Computed values

amorphous In-Zn-O with In:Zn = 1:2, O atom (neighbours Zn at 1.92 Å (which has 3 O), Zn at 1.96 Å (4 O), Zn at 2.03 Å (4 O), Zn at 2.06 Å (5 O); 2.75 Å from the defect) at an O vacancy (charge +2; the missing O was bonded to 1 In and 3 Zn; nearest metals In at 2.3 Å, Zn at 2.4 Å, Zn at 2.5 Å, Zn at 2.7 Å and Zn at 3.3 Å), 1 eV broadening, energies calibrated against the measured ZnO peak
functional: r2SCAN with half a core hole
remark: such values missed their lab check; a learned potential made the glass
onset energy of the oxygen K-edge NEXAFS spectrum at the 0.25 Mb level: 531.89 eV
spectral centroid Ec of the oxygen K-edge absorption in the range 528 to 548 eV: 538.75 eV
O K-edge XAS peak position (1st of 3 peaks): 534.0 eV
O K-edge absorption peak energy (2nd of 3 peaks): 536.9 eV
energy of the 3rd of 3 absorption maxima at the oxygen K edge: 540.3 eV

reactant complex of the gas-phase ligand exchange Ir(CH2CHCHCH2)Cp + Al(CH3)3 → Ir(CH2CHCHCH2)(CH3) + Al(CH3)2Cp, multiplicity = 1
functional: r2SCAN-D4//ωB97X-D3(BJ)
remark: not checked against measurements
H(298 K) − ΣH(free reactants, 298 K): -52.0 kJ mol⁻¹

zinc-blende GaP [F-43m], N on P's site next to Si on Ga's site, charge -1, Cs symmetry, local vibrational mode: the 8th highest of 8, in a phonon gap
functional: r2SCAN
remark: its lab check passed, but had no case like this
harmonic wavenumber: 266 cm-1
harmonic wavenumber for ²⁸Si → ³⁰Si isotopic substitution at the Si atom of the defect: 265 cm-1

the reaction SiF(CH3)3* → Si(CH3)3* + F* on Pt(111)
functional: harmonic transition-state theory on r2SCAN+rVV10//rev-vdW-DF2
remark: the same calculation in rev-vdW-DF2 missed its lab check on barriers
lg(k_fwd/s⁻¹) at 200 °C: -1.9
lg(k_fwd/s⁻¹) at 300 °C: 0.6
lg(k_fwd/s⁻¹) at 400 °C: 2.3
log10 of the backward rate constant in site⁻¹ s⁻¹ at 300 °C and unit coverages: 9.3
log10 of the probability of reaction per surface impingement from the gas at 300 °C: -9.6

interstitial H near the interface of Al2O3 on Ge(001), 6.8 Å into the Ge from interface 2, the lower (001) face of Ge against Al2O3, bonded to 2 Ge at charge +1, bonded to 1 Ge at charge -1
functional: r2SCAN
remark: one site in one model; shallow levels aren't counted
thermodynamically stable charge state with the Fermi level at the Ge valence band maximum: 1 e
stable defect charge at the n-type limit of the Ge gap (EF = E_CBM): -1 e

La+V co-substituted ZrO2 with the tetragonal P42/nmc structure (cation-site fractions: 9.38% La, 9.38% V), cell and ions relaxed to zero stress, single Zr26La3V3O64 SQS cell
functional: LDA
remark: not checked against measurements; the tetragonal cell is distorted, and is tetragonal only on average
theoretical band gap (counting any defect levels): 2.20 eV

otherwise H-covered 3C-SiC(001)-2×1, reaction SiCl2(g) + CH3* → CH2(SiHCl2)* (insertion in a surface bond) at a surface Si atom, a neighbouring Si bears H, 1.52 nm² cell
functional: transition-state theory on r2SCAN+rVV10
remark: not checked against measurements
log10 r (r in s⁻¹ per free site), from the gas phase at 1 Torr and 1100 °C: -3.3
log10 r (r in s⁻¹ per free site), from the gas phase at 1 Torr and 1350 °C: -2.4
log10 r (r in s⁻¹ per free site), from the gas phase at 1 Torr and 1600 °C: -1.7
log k (base 10, s⁻¹) referenced to the adsorbed state, T = 1100 °C: 6.2

Si(111) capped by a monolayer of Cl, one on each topmost Si, etch step (*Si)3SiCl + H(g) → (*Si)2SiHCl + *Si• (H• breaking the Si-Si back bond), surface area of 1.15 nm² per cell
functional: RPBE//r2SCAN+rVV10
remark: r2SCAN+rVV10 missed its lab check on barriers; semilocal DFT tends to lower or remove radicals' barriers; the saddle may be that of another motion
barrier height measured from the adsorbed state: 0.41 eV
TS energy relative to separated reactants: 0.49 eV
energy barrier for the back reaction: 0.79 eV
effective barrier, defined as the largest rise from any state to a later state: 0.49 eV

Mo(110) with no preadsorbed species, band of the symmetric Mo-C stretch of CH3 bonded to three Mo (one mode per cell) at the reacting site before the step Me* + H* → CH4 (earlier: CH4 dissociates at a bond to H), in-plane cell area of 1.1 nm²
functional: PBEsol
average length of the bonds undergoing the stretching vibration: 2.308 Å

near-interfacial P_Si defect with H incorporated in Si2N2O-on-Si(001), in the silicon, 3.5 Å away from interface 1
functional: HISS
remark: one site in one model; shallow levels aren't counted
thermodynamically stable charge state with the Fermi level at the Si valence band maximum: 2 e
stable defect charge at the n-type limit of the Si gap (EF = E_CBM): 1 e

V_O+NH defect near the interface of a HfO2 layer on Si(001), in amorphous HfO2, 0.3 Å from interface 1, where the upper (001) face of Si meets HfO2
functional: HISS
remark: one site in one model; the defect moves or rebonds away from this site; a nearby site is lower; the passivant doesn't stay bonded at the defect; includes a wider rearrangement of the stack; its depth differs with its charge; not checked against measurements
passivation reaction energy (negative if exothermic) exchanging atoms with N2 molecules and H2 molecules at a Fermi level at mid-gap of Si: -3.61 eV
passivation ΔE (exothermic negative) for reaction with NH3 giving off H2, Fermi level at gap center of silicon: -2.38 eV

Rh(111) with no preadsorbed species, band of the umbrella of CH3 bonded to two Rh (one mode per cell) at the reacting site before the step Me* + H* → CH4 (earlier: CH4 dissociates at a bond to H), in-plane cell area of 1.0 nm²
functional: rev-vdW-DF2
remark: such values missed their lab check in r2SCAN+rVV10
harmonic wavenumber: 1246 cm-1